Calculated properties

one-shot HSE06 on r2SCAN+rVV10 orbitals and geometries predicts that a freestanding (111)-oriented Hf0.5Zr0.5O2 thin film 6 cation layers thick, cut from the ferroelectric orthorhombic Pca2_1 phase (polar axis c, Hf and Zr in alternate planes, with 1 × (OH⁻ added on the positive face and H⁺ added on the negative face), doped with 1 Sr for Hf and 1 O vacancy per 45 Å² cell, dopants in the outermost cation layer at the polarization's positive face) (remark: not checked against measurements; includes a lasting rearrangement of the host) has a doping reaction energy (reactant: rock-salt SrO, by-product: monoclinic HfO2) of -1.910 eV per Sr.